Computed values

compound	space group	case	method	remark	result
AuAlS2	#166	-	PET-OMat-S+D3(BJ) (machine-learned potential)	without LO-TO splitting	top optical phonon 473 cm⁻¹
Mg5YPt	#63	Cu_Pt defect, sublattice concentration 1/6	hybrid DFT (HSE06)	-	density of states within about 0.4 eV of the Fermi level 0.404 states/eV per atom
Sc2MnTeO8	Cmmm	neutral Mn-on-Sc antisite, 24-atom cell	hybrid DFT (HSE06)	-	calculated widest gap near the Fermi level 1.305 eV; calculated gap between filled and empty levels 1.305 eV; net spin moment of the cell 10 μB; largest spin moment on one atom 3.437 μB
Pt5SSe4Te5	#156	-	r2SCAN+D3(BJ)	-	lattice constant a 3.883 Å; lattice constant c 25.65 Å